GGA-PBEsol run on triclinic H4K4S3Se [No. 1] (remark: doubtful) finished: reciprocal of the direction-averaged inverse hole effective mass = 3.763 m₀
HLE16 run on monoclinic BiLuO4 [No. 13] (remark: doubtful) finished: reciprocal of the direction-averaged inverse hole effective mass = 2.257 m₀
GGA-PBEsol run on monoclinic BrHNa2O [No. 11] (remark: doubtful) finished: reciprocal of the direction-averaged inverse hole effective mass = 0.893 m₀
r²SCAN run on rhombohedral Cl6GeLi2Pb [No. 146] finished: reciprocal of the direction-averaged inverse hole effective mass = 4.684 m₀, G_Hill = 7.13 GPa, isotropic Young's modulus in the Voigt–Reuss–Hill (VRH) scheme = 18.46 GPa, elastic stiffness c11 = 29.05 GPa, elastic stiffness c12 = 15.09 GPa, elastic stiffness c13 = 7.04 GPa